1. BaSrCaSeO6 (space group F-43m): r2SCAN V/N 13.4 Å3/atom
2. Sc-Hf-Pt compound ScHf2Pt3 (space group P4/mmm): PBEsol frequency of the lowest Γ-point optical mode (negative values denote imaginary frequencies) 42.51 cm^-1
3. K2RuO2F (space group P-3m1): PET-OMat-S (machine-learned potential) GH 38.86 GPa, modulus of elasticity (Hill average) 100.2 GPa, elastic constant C11 144.1 GPa, elastic constant C12 59.77 GPa, elastic constant C13 45.22 GPa, elastic constant C33 129.5 GPa
4. CuBS2 (space group I-42d): PET-OMAD-S (machine-learned potential) formation enthalpy -0.43 eV per atom
5. manganese telluride MnTe (space group I-4m2): LDA total magnetic moment per atom 0.00 μ_B/atom
6. aluminum vanadium oxide AlVO4 (space group P2/c): LDA V/N 8.9 Å3/atom
7. ordered Mg0.5Zn0.5S (space group I-42d), at 3 GPa: PBEsol low-frequency dielectric constant 7.5
8. chromium phosphide CrP4 (space group Immm): HSE06 (remark: doubtful: it relaxed to a cell whose proportions differ from the given one's by over 8%) V/N 21.3 Å3/atom
9. BaBiO2I (space group I4mm): HSE06 calculated direct gap Eg,dir 3.109 eV
10. RbTaSCl4 (space group C2): LDA V/N 24.7 Å3/atom
11. In4AlGaN6 (space group Pm), -1% uniaxial strain along [100]: r2SCAN V/N 13.8 Å3/atom
12. indium gallium aluminum nitride In2Ga4AlN7 (space group Imm2): PBEsol electron band mass 0.13 m₀